YTiRuO6 [P1] / r2SCAN, with HSE06's ε∞ / highest vibration at Γ, with the longitudinal shift 841 cm⁻¹ / static birefringence 1.34